Calculated properties

| Crystal | Symmetry | Case | Method | Metastable (+1/+2) CTL above the VBM [eV] | Metastable (0/+1) CTL above the VBM [eV] |
|---|---|---|---|---|---|
| wurtzite AlN | P63mc | oxygen–silicon complex (O_N–Si_Al) | r²SCAN | 3.36 | 3.17 |